{"compound": "amorphous InGaZnO4 quenched at 3 K/ps", "system": "O atom (bonded to 1 Ga and 2 Zn; 1.89 Å from the defect) at an O vacancy (charge +2; the missing O was bonded to 2 Ga and 1 Zn; nearest metals Ga at 1.9 Å, Zn at 1.9 Å, Ga at 2.0 Å, Zn at 3.2 Å and Zn at 3.3 Å)", "method": "r²SCAN", "remark": "not checked against measurements; a learned potential made the glass; without the cell's charged background, about 0.2 eV higher per unit of positive charge; with the core hole its sign may differ", "initial-state oxygen 1s core-electron binding energy minus its mean value in the film without defects [eV]": -0.20, "defect-induced initial-state shift in the O 1s binding energy of the same atom [eV]": 0.07}